Calculated properties

## monoclinic HfO2 (space group P21/c), Y on Hf's site next to interstitial H, charge 0, atom: O with 1 H at 0.98 Å, 2 Hf at 2.14 to 2.24 Å, 1 Y at 2.27 Å and 1 O at 2.57 Å, 1.0 Å from the defect
HSE06 ΔSCF on r²SCAN geometries results
remark: such values missed their lab check
O 1s binding energy shift with respect to the corresponding site in the pristine bulk: 2.16 eV
O 1s core-level binding energy shift relative to the average over O sites in the perfect crystal: 1.90 eV

## a-SiO2/β-Ga2O3(010), O atom (bonded to 4 Ga at 1.82 to 2.18 Å; 2.3 Å into the β-Ga2O3 from the interface) in a stack
HSE06 ΔSCF results
remark: atoms' shifts narrowly missed their lab check; one small model of the interface
O 1s BE shift vs. the mean BE inside β-Ga2O3: 0.10 eV

## α-Al2O3 (space group R-3c), Sb on the Al site, charge 0, atom: O with 3 Al at 1.86 to 1.98 Å and 1 Sb at 2.25 Å, 2.2 Å from the defect
r²SCAN ΔSCF results
remark: such values missed their lab check
O 1s binding energy shift with respect to the pristine bulk: -0.30 eV
initial-state term of ΔEB(O 1s) (defective minus perfect crystal): 0.17 eV
final-state contribution to the O 1s core-level shift relative to the perfect crystal: -0.47 eV

## SiO2/Si(110) interface, O atom (bonded to 2 Si at 1.64 to 1.67 Å with an angle of 120°; 1.5 Å from the defect's centre; 0.2 Å into the Si from the interface) at a Si vacancy (charge -1; spin moment 1 μB; 1.0 Å into the Si from the interface) in a stack
HSE06 ΔSCF results
remark: atoms' shifts narrowly missed their lab check; one small model of the interface; the mean of any spin-split line; includes this model's interface dipole
O 1s binding energy shift relative to the average inside the defect-free amorphous SiO2: -1.42 eV